First-principles data

DFT-HSE06 run on Al1 Sb1 Se1 Zn1 [Pmm2, no. 25] finished: theoretical smallest valence-to-conduction band separation at the same k-point = 1.23 eV, mass per unit volume = 4.64 g/cm^3, energy above the convex hull of competing phases = 27 meV atom⁻¹